Simulation summary

| Compound | Case | Functional | Remark | Result |
|---|---|---|---|---|
| amorphous gallium-zinc oxide (5:1 Ga:Zn) | Ga atom (bonded to 4 O at 1.82 to 1.89 Å), defect-free quenched configuration #8 | r2SCAN | such values missed their lab check; a learned potential made the glass | gallium-71 quadrupolar coupling C_Q 13.9 MHz; electric field gradient asymmetry parameter 0.23 |
| amorphous In-Ga oxide (In:Ga = 1:5) | Ga atom (bonded to 4 O at 1.82 to 1.88 Å) (the lower in coupling of 2 such), defect-free, quenched sample 5 | HSE06 on r2SCAN geometries | such values missed their lab check; a learned potential made the glass | gallium-71 quadrupolar coupling C_Q 14.9 MHz |
| amorphous In-Ga oxide (In:Ga = 1:2) | Ga atom (bonded to 5 O; to 4 O without the defect; 3.94 Å from the defect) at an O vacancy holding one H (charge +1; as H on metal; the missing O was bonded to 2 In and 2 Ga; nearest metals Ga at 1.9 Å, In at 2.1 Å, In at 2.3 Å, Ga at 2.5 Å and Ga at 3.7 Å) | r2SCAN | such values missed their lab check; a learned potential made the glass; the structure isn't a minimum in HSE06 | gallium-71 quadrupolar coupling C_Q -22.2 MHz; electric field gradient asymmetry parameter 0.50 |
| amorphous In-Ga-Zn oxide (In:Ga:Zn = 2:3:1) | Ga atom (bonded to 4 O; 3.85 Å from the defect) at an O vacancy with one H 2.5 Å away (charge -1; as H on metal; the missing O was bonded to 2 Ga and 1 Zn; the metals nearest to the vacant site are Ga at 1.4 Å, Zn at 1.6 Å, Ga at 2.9 Å, Ga at 3.4 Å and Zn at 3.4 Å) | r2SCAN | such values missed their lab check; a learned potential made the glass; metals trap two of the electrons, and in HSE06 such forms are almost never as stable as charge +1 | gallium-71 quadrupolar coupling C_Q 18.6 MHz; electric field gradient asymmetry parameter 0.78 |
| amorphous In-Ga-Zn-O (In:Ga:Zn = 1:4:1) | Ga atom (with a share of the trapped electrons; neighbours O at 1.85, 1.90 and 2.00 Å; nearest metal In at 2.61 Å; 2.61 Å from the defect) at interstitial H (charge -1; as a hydroxyl; nearest metals Ga at 2.3 Å, Ga at 2.4 Å, Ga at 2.6 Å, Ga at 2.7 Å and Ga at 2.8 Å) | LAK on r2SCAN geometries | such values missed their lab check; a learned potential made the glass; metals trap two of the electrons, and in HSE06 such forms are almost never as stable as charge +1; includes a lasting rearrangement of the glass | gallium-71 quadrupolar coupling C_Q 20.4 MHz; electric field gradient asymmetry parameter 0.75 |
| Ga2O3 with an amorphous structure | Ga atom (bonded to 5 O; 3.41 Å from the defect) at an O vacancy (charge +2; the missing O was bonded to 3 Ga; nearest metals Ga at 1.6 Å, Ga at 2.1 Å, Ga at 2.2 Å, Ga at 3.1 Å and Ga at 3.3 Å) | HSE06 on r2SCAN geometries | such values missed their lab check; a learned potential made the glass; includes a lasting rearrangement of the glass | gallium-71 quadrupolar coupling C_Q 24.1 MHz |
| amorphous gallium-zinc oxide (2:1 Ga:Zn) | Ga atom (bonded to 5 O; to 4 O without the defect; 3.75 Å from the defect) at an O vacancy (charge +2; the missing O was bonded to 2 Ga and 1 Zn; nearest metals Ga at 1.8 Å, Zn at 2.3 Å, Ga at 2.4 Å, Ga at 3.1 Å and Ga at 3.1 Å) | LAK on r2SCAN geometries | such values missed their lab check; a learned potential made the glass | gallium-71 quadrupolar coupling C_Q 9.9 MHz |